First-principles data

HfO2 in Pbca, orthorhombic, +0.8% biaxial strain parallel to (001)
functional: GGA-PBE
average in-plane stress (tensile positive): 3.462 GPa

Pb3Ti2SnO9 in P4mm, tetragonal, -2.4% biaxial strain parallel to (001)
functional: r²SCAN
average in-plane stress (tensile positive): -0.925 GPa

Hg2ZnTe3 in C2, +2% biaxial strain in the (100) plane, other dimensions held
functional: GGA-PBE
average in-plane stress (tensile positive): 0.465 GPa

Pt3S4Se2 in P-3m1, trigonal, +3% (0001) biaxial strain, out-of-plane dimension fixed
functional: rVV10
average in-plane stress (tensile positive): 6.091 GPa

SrCuSb in P6_3/mmc, hexagonal, +3% (0001) biaxial strain, out-of-plane dimension fixed
functional: GGA-PBEsol
remark: doubtful
average in-plane stress (tensile positive): 4.461 GPa

Au4InBi in R3, rhombohedral, -4.5% (0001) biaxial strain, out-of-plane dimension fixed
functional: GGA-PBEsol
average in-plane stress (tensile positive): -14.77 GPa

FeAl in Pm-3m, +1% biaxial strain in the (110) plane
functional: GGA-PBEsol
remark: doubtful
average in-plane stress (tensile positive): 3.982 GPa

antifluorite Rb2S in Fm-3m, cubic, -3% (001) biaxial strain, out-of-plane dimension fixed
functional: GGA-PBE
average in-plane stress (tensile positive): -1.339 GPa

ScGa2AlO6 in R3, rhombohedral, +3% (0001) biaxial strain, out-of-plane dimension fixed
functional: GGA-PBE
average in-plane stress (tensile positive): 13.12 GPa

TiGeSi2O8 in Immm, orthorhombic, -1% biaxial strain parallel to (100)
functional: rSCAN
remark: doubtful: the result may have an error that comes from the set-up or the analysis
average in-plane stress (tensile positive): -4.540 GPa

arsenopyrite FeAsS, -2% biaxial strain parallel to (100)
functional: GGA-PBEsol
average in-plane stress (tensile positive): -9.613 GPa

tetragonal perovskite BaTiO3, +2% (001) biaxial strain, out-of-plane dimension fixed
functional: GGA-PBE
average in-plane stress (tensile positive): 6.444 GPa

YSc2InN4 in I-4m2, tetragonal, +2.4% biaxial strain parallel to (110)
functional: GGA-PBE
average in-plane stress (tensile positive): 8.438 GPa

wurtzite CdO in P6_3mc, hexagonal, -1% biaxial strain parallel to (0001)
functional: GGA-PBEsol
average in-plane stress (tensile positive): -0.905 GPa

HfWO5 in Pmm2, orthorhombic, +2% biaxial strain parallel to (001)
functional: r²SCAN
average in-plane stress (tensile positive): 8.691 GPa

cubic Ba2CaWO6, +1.6% (001) biaxial strain, out-of-plane dimension fixed
functional: GGA-PBEsol
average in-plane stress (tensile positive): 4.432 GPa

Ga4TeSeS2 in P3m1, -3.6% biaxial strain in the (0001) plane, other dimensions held
functional: PBE+D3(BJ)
average in-plane stress (tensile positive): -5.090 GPa

ZnSiO3 in Ibam, orthorhombic, -1.5% biaxial strain parallel to (001)
functional: MACE-MPA-0+D3(BJ) (machine-learned potential)
remark: doubtful: it relaxed to a cell whose proportions differ from the given one's by over 8%
average in-plane stress (tensile positive): -1.688 GPa

KCu2TaSe4 in Ama2, orthorhombic, -2% biaxial strain parallel to (010)
functional: GGA-PBEsol
remark: doubtful
average in-plane stress (tensile positive): -1.290 GPa

TiSiO4 in P2, monoclinic, +3% (010) biaxial strain, out-of-plane dimension fixed
functional: GGA-PBE
average in-plane stress (tensile positive): 4.907 GPa

Co2Ni2Cu in R3m, rhombohedral, +0.75% biaxial strain parallel to (0001)
functional: LDA
remark: doubtful
average in-plane stress (tensile positive): 3.752 GPa

Cs4RhCuC4 in P-3m1, trigonal, +4.5% (11-20) biaxial strain, out-of-plane dimension fixed
functional: GGA-PBEsol
average in-plane stress (tensile positive): 4.904 GPa

ordered In0.4Ga0.4Al0.2Sb in Imm2, orthorhombic, -3% biaxial strain parallel to (001)
functional: GGA-PBE
average in-plane stress (tensile positive): -2.227 GPa

NiCuAl2 in P4/mmm, tetragonal, +1.2% biaxial strain parallel to (001)
functional: GGA-PBEsol
remark: doubtful
average in-plane stress (tensile positive): 1.735 GPa